DFT results

CaLa2Zn in Immm | r²SCAN | enthalpy of formation: -0.11 eV per atom